Computed values

1. cubic FeSbTiV (F4̄3m): DFT (r2SCAN) atomic volume 15.3 Å³/atom
2. orthorhombic Co₄NiPd (Amm2): DFT (r2SCAN) theoretical Eg 0.00 eV
3. orthorhombic BiCl₂CuSe (Cmcm): r²SCAN+rVV10 atomic volume 22.6 Å³/atom
4. trigonal AlAsBr₇Cs (P3m1): r²SCAN+rVV10 net magnetic moment μ 0.00 μB/atom
5. hexagonal H₃LaPt (P6̄m2): DFT (r2SCAN) theoretical smallest valence-to-conduction band separation at the same k-point 1.61 eV
6. tetragonal Fe₂MnS₄ (I4̄): DFT (PBE) atomic volume 20.8 Å³/atom
7. Ca3GdMg4 (Im-3m): DFT (PBE) net magnetic moment μ 1.01 μB/atom
8. orthorhombic NbNi₂ScSi₂ (Pmn2₁): DFT (r2SCAN) enthalpy of formation -0.81 eV/atom
9. orthorhombic CaLiN (Pnma): DFT (r2SCAN) bulk modulus 75 GPa
10. hexagonal lithium aluminium oxide (LiAlO₂) (P6₃/mmc): DFT (r2SCAN) net magnetic moment μ 0.00 μB/atom
11. orthorhombic CrLi₂MoO₄ (Pmc2₁): DFT (r2SCAN) theoretical density 5.20 g cm⁻³, energy relative to competing phases 135 meV per atom, cohesive energy 5.08 eV/atom, electronic DOS g(EF) 0.05 per eV per atom
12. monoclinic La₂MnO₆Pd (P2₁/c): r²SCAN+U maximum local magnetic moment 3.76 μB, μ0M 0.00 T